DFT results

Q: What does LAK on r2SCAN geometries give for an O atom (bonded to 1 Ga and 2 Zn at 1.83 to 1.91 Å) in low-density non-crystalline InGaZnO4 (mass density 5.53 g/cm³) (pristine structure from quench run 3) (remark: such values missed their lab check; a learned potential made the glass)?
A: The ¹⁷O quadrupolar coupling constant C_Q is 4.26 MHz.